{"formula": "hydrogen interstitial (H_i) in amorphous In-Ge oxide with In:Ge = 5:1", "case": "Fermi level at the conduction band edge, relative to ½H2", "xc": "HSE06", "remark": "a learned potential made the glass; the activation energy is too high, to judge by measurements on In-Ga-Zn oxides", "spread (σ) between samples of the lowest formation energy plus long-range migration barrier, charge +1 [eV]": 0.15}